DFT results

DFT-PBE gives a (010) slab of MnP-type NiGe (t_film = 5.2 Å) a mean nearest-neighbour distance of 2.332 Å, a slab thickness between the outermost nuclei of 3.345 Å and a minimum interatomic distance of 2.328 Å.

DFT-PBEsol gives HgIn2S4 (space group I41/amd, No. 141) an a-axis lattice constant of 7.692 Å and a cell parameter along the c axis of 10.86 Å.

DFT-PBE predicts that a (10-10) slab of hexagonal close-packed Pt (t_film = 7.2 Å) (remark: doubtful) has a density of states within about 0.4 eV of the Fermi energy of 1.551 states/eV per atom.

DFT (r2SCAN) gives the (10-10) surface of WN (space group P63mc) (5.0 Å film) (remark: doubtful) a density of states within about 0.4 eV of the Fermi energy of 0.743 states/eV per atom.

DFT-PBEsol gives Pt2Si (space group P31m, No. 157) a density of states within about 0.4 eV of the Fermi energy of 0.199 states/eV per atom.

DFT-PBE predicts that a (100) slab of YSc5N6 (space group C2/m, No. 12) (t_film = 4.9 Å) has a mean nearest-neighbour distance of 2.079 Å, a slab thickness between the outermost nuclei of 3.237 Å and a minimum interatomic distance of 2.007 Å.

DFT-PBEsol gives a neutral fluorine self-interstitial (F_i) in LiAsF6 (space group R-3, No. 148) (32-atom host supercell) a theoretical largest Eg near the Fermi energy of 2.664 eV and a theoretical electronic gap between occupied and empty levels of 1.338 eV.

DFT-PBE gives a neutral sulfur vacancy defect (VS) (site 4 of 4) in ordered Hf0.5Ti0.5S2 (space group Pc, No. 7) (24-atom host supercell) a mean radial shift ⟨Δr⟩ of the defect's first neighbours (negative if inward) of 0.140 Å and a maximum host-atom displacement of 0.517 Å.

DFT-PBE gives a neutral silicon vacancy defect (VSi) in GeSiCSn (space group R3m, No. 160) (28-atom supercell, referenced to the pure elements) an energy of formation of 2.4 eV.

WC predicts that a (10-10) slab of 4H-SiC (8.1 Å film with H-terminated surfaces) has an ionization potential of 5.0 eV.

PBE+D3(BJ) gives ordered In0.5Ga0.5S (space group R3m, No. 160) a min. optical phonon freq. at Γ (imag. as negative) of 56.20 cm⁻¹.

DFT (r2SCAN) gives the (11-20) surface of α-LiAlO2 (space group R-3m) (7.1 Å film) an ionization potential of 6.0 eV.

SCAN gives GaAl4P3As2 (space group Cm) a theoretical largest Eg near the Fermi energy of 1.747 eV and a theoretical electronic gap between occupied and empty levels of 1.747 eV.

AM05 gives a (100) slab of epsilon-Ag3Sn (space group Pmmn, No. 59) (t_film = 7.2 Å) (remark: doubtful: it includes the strain energy of another functional's geometry) an E_surf of 0.8 J/m^2.

HSE06@PBE predicts that t-HfO2 has a theoretical largest Eg near the Fermi energy of 6.466 eV and a theoretical electronic gap between occupied and empty levels of 6.466 eV. Experimentally, HfO2 (amorphous) has a band gap of 5.7 eV (electron energy loss spectroscopy).

DFT-PBEsol predicts that a neutral nitrogen self-interstitial (N_i) in Zr6CN5 (space group P2/m, No. 10) (24-atom host supercell) has a maximum host-atom displacement of 0.209 Å.

Stillinger-Weber (force field) predicts that ordered ZnS0.8Te0.2 (space group I-4m2, No. 119) (remark: without LO-TO splitting) has a highest Γ-point phonon frequency of 457 cm⁻¹.

DFT-PBEsol predicts that a (010) slab of PtPd3Ni2Si3 (space group Amm2, No. 38) (t_film = 15.9 Å) has an E_surf of 2.1 J/m^2.

DFT-PBEsol gives a (010) slab of ordered Zr0.5Ti0.5Si2 (space group Amm2, No. 38) (t_film = 5.4 Å) a density of states within about 0.2 eV of the Fermi energy of 0.810 states/eV per atom.

DFT (r2SCAN) gives a (11-20) slab of ordered ZnSe0.2Te0.8 (space group R3m, No. 160) (t_film = 4.2 Å) an ionization potential of 5.7 eV.

DFT (LDA) predicts that CrVS4 (space group P-6m2, No. 187) has a density of states within about 0.4 eV of the Fermi energy of 0.414 states/eV per atom and a largest single-site spin moment (m_max) of 0.003 Bohr magnetons.

PBE+D3(BJ) predicts that PbSiCl6 (space group C2, No. 5) has an atomic volume of 29 Å3/atom.

DFT-PBE predicts that a (11-20) film of AlN (ca. 8 Å thick, outermost aluminum exchanged for gallium) has an ionization potential of 5.9 eV.

DFT (LDA) predicts that LaMnAs (space group P4/nmm, No. 129) has a density of states within about 0.2 eV of the Fermi energy of 0.831 states/eV per atom, a spin polarisation near the Fermi level of -68.74 % and a largest single-site spin moment (m_max) of 1.131 Bohr magnetons.